Calculated properties

The reaction In-O + H2 → In-H + H-O of one molecule with one In-O bond in amorphous In2O3 network (at one 2.11 Å bond picked as typical, with the attacked In bonded to 5 O, and the leaving O to 4 In at angles of 99°, 117° and 126° to the bond, with the molecule beside it, before it reacts) was studied in r2SCAN+rVV10 (remark: a learned potential made the glass; other bonds change too), where its In–O distance (attacked atom to leaving atom) equals 2.17 Å, its d(In–H) between the attacked atom and the attacking atom from the molecule equals 2.20 Å, its H–H separation between the attacking and transferring atoms of the molecule equals 0.78 Å and its distance d(O–H) between the leaving and transferred atoms equals 2.03 Å.